With LAK on r²SCAN geometries, we obtain for a Ga atom (bonded to 4 O; to 5 O without the defect; 2.24 Å from the defect) at an O vacancy holding one H (charge -1; as H on metal; the missing O was bonded to 1 In, 2 Ga and 1 Zn; nearest metals Ga at 2.0 Å, Zn at 2.0 Å, Ga at 2.2 Å, In at 2.4 Å and Zn at 3.3 Å) in amorphous InGaZnO4 (remark: such values missed their lab check; a learned potential made the glass; it may ionize in a larger cell; metals trap two of the electrons, and in HSE06 such forms are almost never as stable as charge +1) a C_Q(⁷¹Ga) of 18.7 MHz.
With DFT (r2SCAN), we obtain for tetragonal HfO₂:Si (P42/nmc, Si at 6.25% of cations) (in-plane cell vectors of the polar phase's (111) plane scaled by -3% biaxial strain, own orientation of lowest energy, one special quasi-random Hf₃₀Si₂O₆₄ cell) (remark: the same calculation in r2SCAN+rVV10 missed its lab check; the monoclinic phase is strongly distorted; the tetragonal cell is distorted, and is tetragonal only on average) an E − E(monoclinic film) of -26.4 meV per formula unit.